Calculated properties

At the DFT (r2SCAN) level, monoclinic Sc6As3Se2 (space group C2/m, No. 12) (spin-orbit: if heavy) shows a phonon-limited resistivity at 300 K along the most conductive direction (r2SCAN, with any spin-orbit correction) of 33.50 μΩ cm, a maximum-to-minimum directional resistivity ratio from r2SCAN with any spin-orbit coupling correction of 1.12, a ρph(77 K) from Ziman's formula (r2SCAN, with any SOC correction) of 4.29 μΩ cm, a r2SCAN phonon-limited temperature coefficient of resistivity α at 300 K with any correction for spin-orbit coupling of 0.377 % per K, an electron transport relaxation time τtr at 300 K (Drude model, r2SCAN, incl. any SOC correction) of 16.0 fs and a bare plasma frequency from the r2SCAN functional, after any correction for spin-orbit effects of 2.97 eV.